First-principles data

Q: What does HSE06 on r2SCAN+rVV10 geometries give for a free-standing (100) film of 8 cation layers cut from tetragonal (P42/nmc) ZrO2 (indexed on a 3.6 × 3.6 × 5.2 Å cell, with 1 × (O added as a peroxide) on each face per 37 Å² cell) (remark: not checked against measurements; it may have no barrier to the lower form; rough, as the bare film leaves this phase; only metastable)?
A: The peroxide formation energy per added O, referenced to the clean slab and O2 (negative = exothermic) is 1.008 eV.